Calculated properties

1. VCoSi [F-43m]: DFT (PBEsol) lowest optical phonon at the zone centre (negative if imaginary) 308.6 cm⁻¹, mean lattice thermal conductivity at 300 K 59.14 W/(m K), mean lattice thermal conductivity at 300 K with a single isotope of each element 59.91 W/(m K)
2. MgPtNiZn [I4̄m2]: AM05 volume 13.5 Å³/atom
3. Ti3C2N [I4/mmm]: PET-OMAD-S (machine-learned potential) energy of formation -1.31 eV/atom
4. RbAgNa₂SeS [Imm2]: DFT (r2SCAN) (remark: without LO-TO splitting) top optical phonon 266 cm-1